DFT-r2SCAN run on FeCaSrBaO5 [Imm2] finished: electronic DOS in a window of about ±0.4 eV centered on the Fermi energy = 0.192 states/eV per atom, spin polarization P close to the Fermi level = 84.45 %, ω_max(Γ) of the simulation cell = 558.3 cm^-1, largest atomic spin magnetic moment = 3.365 μ_B, enthalpy of mixing ΔH_mix from the Immm end members BaSr2FeO5 and BaCa2FeO5 = 9.587 meV per atom